Simulation summary

Formula	System	Theory	Remark	¹⁷O Fermi contact term [MHz]	¹⁷O dipolar hyperfine coupling T (A∥ = a_iso + 2T) [MHz]
anatase (titanium dioxide)	Ni_Ti defect, charge +2, spin 1, about C2 symmetry, nucleus: O with 1 Ni at 1.84 Å and 2 Ti at 1.98 to 1.99 Å, 2.59 Å from the atom with the most spin, mean of 2 alike	r²SCAN on HSE06 geometries	a lower, rearranged state exists; in a test radical the isotropic part was over 25% off the all-electron value	-0.39	-3.23